First-principles data

Compound & Space group & System & Method & Remark & Result \\
\hline
cubic CoSi & P2_13 & unsupported nanowire of diameter 0.42 nm with its axis along [111], made, 10 atoms per repeat, as Co5Si5, 300 K, current along the wire & RPBE on rescaled r2SCAN geometries & not checked against measurements; partly reconstructed from the ideal cut; a lower magnetic state may have been missed & ballistic quantum conductance at ΔEF = -0.2 eV 1.37 G₀; ballistic quantum conductance at ΔEF = -0.1 eV 0.948 G₀; ballistic quantum conductance at ΔEF = +0.1 eV 1.28 G₀; ballistic quantum conductance at ΔEF = +0.2 eV 1.94 G₀ \\
monoclinic WCl5 & C2/m & - & RPBE//rev-vdW-DF2 & not checked against measurements; open d shells are described poorly without a U & Gibbs free energy of formation at 200 °C from solid W and Cl2 gas at 1 bar (harmonic approximation) -0.441 eV per atom; Gibbs free energy of formation at 300 °C from solid W and Cl2 gas at 1 bar (harmonic approximation) -0.379 eV per atom; Gibbs free energy of formation at 400 °C from solid W and Cl2 gas at 1 bar (harmonic approximation) -0.318 eV per atom \\
O interstitial in amorphous In-Ga-O (In:Ga = 1:2) & - & at a site where it rests at charge 0 as a peroxide ion, with O bonded to Ga at 1.95 Å, In at 2.31 Å, In at 2.54 Å, and O bonded to In at 2.19 Å, In at 2.22 Å, In at 2.49 Å & DFT-r2SCAN & a learned potential made the glass; not checked against measurements, and a related check on crystals missed; the RPA puts such levels lower in energy; one site in one model & (0/-2) CTL below the CBM 1.24 eV \\
Cl-terminated Si(100)-(2×1) (one Cl per dimer atom) & - & C atom (in C4H8O; bonded to H, O and C, and to Si of the surface) of reacted butanal (inserted into a surface Si-Si bond), coverage 0.85 per nm² & r2SCAN ΔSCF on r2SCAN+rVV10 geometries & not checked against measurements; other products may be lower & core-level C 1s binding-energy shift (relative to C bonded to H, O and C in gaseous butanal) -2.84 eV; initial-state part of the C 1s shift (relative to C bonded to H, O and C in gaseous butanal) 0.07 eV; final-state (screening) part of the C 1s shift (relative to C bonded to H, O and C in gaseous butanal) -2.91 eV \\
amorphous HfO2 with 6.7 OH per nm² & - & MoOF4 adsorbed, 1.19 nm² cell & r2SCAN+rVV10 & includes a rearrangement of the surface; one patch of a glass that a learned potential made; the adsorbed molecule has a nearly broken bond & difference in cell dipole moment, after minus before adsorption (positive if its positive end points outward) -0.97 e Å; adsorption-energy ZPE correction 0.04 eV; entropy change upon adsorption within the harmonic approximation, T = 250 °C, p = 1 bar -189 J/(mol K) \\
polar orthorhombic (Pca21) ZrO2 with Lu on 3.12% of the cation sites and Nb on 3.12% of the cation sites & - & stress-free, one quasi-random Zr30LuNbO64 cell, uniform polarization reversal through the tetragonal structure & DFT-r2SCAN & not checked against measurements & switching barrier Eb 37.4 meV per formula unit; energy of the switched state referenced to the as-built state, dopants staying on the same sites -1.3 meV per formula unit; Psp (half the switching charge along c) 51.5 μC/cm2 \\
orthorhombic Pca2_1 ZrO2 with Y and Ce on 12.5% and 6.25% of the cation sites and compensating V_O on 3.12% of the O sites & - & stress-free, one quasi-random Zr26Y4Ce2O62 cell & DFT-HSE06 & not checked against measurements; the polar phase is strongly distorted & tr(ε∞)/3 4.59 \\
the reactant complex of the gas-phase protolysis Ir(acac)(CO)2 + CH3OH → Ir(CH3O)(CO)2 + Hacac & - & singlet; Hacac: acetylacetone (enol), acac: acetylacetonate & r2SCAN-D4//ωB97X-D3(BJ) & not checked against measurements & enthalpy at 298 K with respect to the infinitely separated reactants 16.3 kJ mol⁻¹ \\
aqueous reaction SiF3-CH3 + H2O (Si–C cleavage, low-k organosilicate cluster model) & - & 2 further explicit waters, in pure water, associative path & ωB97M-V/SMD//B3LYP-D4 & this method missed its lab check & product complex (PC) electronic energy relative to infinitely separated reactants -99.4 kJ mol⁻¹ \\
N-for-O substitution in amorphous In-Zn oxide with 1 In to every 2 Zn & - & at an O site originally bonded to Zn at 1.95 Å, Zn at 1.98 Å, In at 2.17 Å, In at 2.28 Å & HISS & a learned potential made the glass; not checked against measurements, and a related check on crystals missed; one site in one model & (+1/-1) CTL below the CBM 0.78 eV; (+1/-1) CTL above the VBM 2.15 eV \\
the gas-phase reaction [Sc(SMe)3]2 → 2 Sc(SMe)3 & - & - & a collision-limit estimate on ωB97M-V//PBE0-D3(BJ) & not checked against measurements & common logarithm of an upper bound on the high-pressure-limit rate constant in s⁻¹ at 200 °C -7.4; common logarithm of an upper bound on the high-pressure-limit rate constant in s⁻¹ at 300 °C -2.4; common logarithm of an upper bound on the high-pressure-limit rate constant in s⁻¹ at 400 °C 1.1 \\
gallium zinc oxide (amorphous, 5 Ga per 1 Zn) & - & Ga atom (bonded to 4 O; to 5 O without the defect; 2.23 Å from the defect) at an O vacancy (charge +2; the missing O was bonded to 2 Ga and 2 Zn; nearest metals Ga at 2.2 Å, Ga at 2.4 Å, Zn at 2.5 Å, Zn at 2.7 Å and Ga at 3.0 Å) & HSE06 on r2SCAN geometries & such values missed their lab check; a learned potential made the glass; includes a lasting rearrangement of the glass & ⁷¹Ga quadrupole coupling constant (C_Q) 20.0 MHz \\
Ge(100)-(2×1), with one OH and one H on each dimer, and every OH on the same side of the row & - & band of the bend of OH bonded to Ge (4 modes per cell) at the reacting site before the step O-H* + SiMe3(NMe2) → O-SiMe3* + HNMe2, 1.3 nm² cell & DFT-PBEsol & not checked against measurements; rough, from few k-points & absolute IR intensity A per cell (E ∥ surface, both directions summed) 940 km/mol \\
a 5-atom Ta cluster on α-cristobalite SiO2(101) with 4.9 single silanols per nm² & - & lowest form found, unreacted with the surface & DFT-PBEsol & the same calculation in r2SCAN+rVV10 missed its lab check; may include a change of the surface itself; rests on an intact structure that is metastable against reacting with the surface & energy per atom relative to the bulk metal 3.19 eV; Eb = (E_slab + n E_atom − E_cluster/slab)/n 5.75 eV; splitting energy into 3-atom + 2-atom adsorbed clusters 6.80 eV \\
Ru(CH3NC(CH3)NCH2)(Me-amd)(CO)2 adsorbed on Ru(0001) & - & Me-amd: N,N'-dimethylacetamidinate & r2SCAN+rVV10//rev-vdW-DF2 & the same calculation in rev-vdW-DF2 missed its lab check; some starts fell apart, so it may be short-lived & E_f [Ru(s)/CH4(g)/NH3(g)/H2O(g)/H2(g) references] 9.64 eV \\
antipolar o-HfO2 (Pbca) with C substituted at 12.5% of the cation sites & - & stress-free, one quasi-random Hf28C4O64 cell & r2SCAN+rVV10 & not checked against measurements & ΔE relative to the monoclinic phase 73.4 meV per formula unit \\
H-passivated Si0.5Ge0.5(001)-(2×1) strained to the Si lattice constant (−2.0%) & - & reaction Si3H8(g) + H* → SiH3* + Si2H6(g) (exchange with a surface group; the molecule's Si atom gives one of its own H atoms to the leaving group, and takes the surface's) at a surface Si atom, 2.36 nm² cell & RPBE//r2SCAN+rVV10 & not checked against measurements; one random arrangement of the alloy & adsorption energy before reaction (negative if bound) 0.44 eV; ΔE_rxn from the separated reactants to the separated products -0.08 eV; energy of reaction from isolated reactants to adsorbed products, before any product desorbs 0.16 eV; desorption energy of the gas-phase product -0.23 eV \\
otherwise hydrogen-terminated Si(001) 2x1 surface & - & reaction SiHCl3(g) → SiHCl2* + Cl* (dissociative adsorption; SiHCl2 goes to the Sn atom and Cl to the Si atom) at the two atoms of one dimer (bare Si and bare Sn), 2.36 nm² cell & rev-vdW-DF2//r2SCAN+rVV10 & not checked against measurements & adsorption energy before reaction (negative if bound) -0.40 eV; E(product) − E(separated reactants) -1.64 eV \\
corundum (Al2O3) & - & Ag-on-Al substitution (Ag_Al), charge -2, Ag relaxed off the site & DFT-PBEsol & - & length of each of the 3 shortest Ag–O contacts, counting neighbors of Ag and of its unrelaxed position 2.06 Å; Ag–O bond-stretching force constant k (3 closest O among the neighbours of Ag and of its original site) 11.3 eV/Å²; Ag–O distance (4th to 6th nearest O among the neighbors of Ag and of its initial site) 2.53 Å; Ag–O stretching force constant for the 4th to 6th nearest O among the neighbors of Ag and of its initial site 2.1 eV/Å² \\
Cu_Zr in ZrSi2(021) (Si-terminated, site depth 4.6 Å) & - & axes c < a < b, Cu relaxes off the site & rev-vdW-DF2 & - & z(Cu) − z(top atoms of clean surface) -3.71 Å; deviation of the copper atom from the regular lattice position 0.98 Å; nearest Cu–Si separation 2.36 Å; net Bader charge of Cu -0.16 e; greatest distance moved by a host atom 0.46 Å \\
ZrO2 in the tetragonal P42/nmc structure with Co replacing 3.12% of the cations, charge-balanced by vacancies on 1.56% of the O sites & - & stress-free, one quasi-random Zr31CoO63 cell & DFT-PBEsol & not checked against measurements & shortest pseudocubic lattice parameter 5.069 Å; intermediate pseudocubic lattice parameter 5.069 Å; longest pseudocubic axis 5.165 Å \\
Ge-doped ZnO (P63mc, 1.39% of Zn sites substituted, 5.9×10²⁰ cm⁻³) & - & periodic array of neutral dopants, at the undoped r2SCAN lattice, no spin-orbit coupling & DFT-r2SCAN & the same calculation in HSE06 missed its lab check & Fermi energy referenced to the VBM 2.365 eV; absorption-edge blueshift 1.270 eV; optical effective mass of the conduction electrons 0.472 m_0; ωp (unscreened) 1.85 eV \\
clean Cu(111) surface versus an a-Ta2O5 surface with 4.7 OH groups per nm² & - & initial uptake of HfCl4 after the inhibitor ethanol (100 Pa; a layer with a one-molecule gap in each cell wherever it stays), precursor at 10 Pa & transition-state theory on rev-vdW-DF2//r2SCAN+rVV10 (no better than guessing on published processes) & this method missed its lab check on sticking probabilities; first steps on ideal surfaces, not a film's selectivity; one patch of a glass that a learned potential made; the limits are for a further step that takes 1 s or no time; the slab has a lower form; this approach missed its lab check on selectivity; uptake on Ta2O5 may be too low & lower limit of log10 r_uptake(Cu(111)) − log10 r_uptake(Ta2O5) at 150 °C -8.8; lower limit of log10 r_uptake(Cu(111)) − log10 r_uptake(Ta2O5) at 250 °C -10.2; lower limit of log10 r_uptake(Cu(111)) − log10 r_uptake(Ta2O5) at 350 °C -11.1; upper limit of log10 of the uptake rate on Cu(111) over that on Ta2O5 at 150 °C 0.0; upper limit of log10 of the uptake rate on Cu(111) over that on Ta2O5 at 250 °C 0.0; upper limit of log10 of the uptake rate on Cu(111) over that on Ta2O5 at 350 °C -0.1 \\
gallium zinc oxide (amorphous, 2 Ga per 1 Zn) & - & O atom (bonded to 2 Ga and 1 Zn at 1.85 to 2.01 Å), defect-free, quenched sample 2 & LAK on r2SCAN geometries & such values missed their lab check; a learned potential made the glass & nuclear quadrupole coupling constant C_Q of ¹⁷O 4.60 MHz \\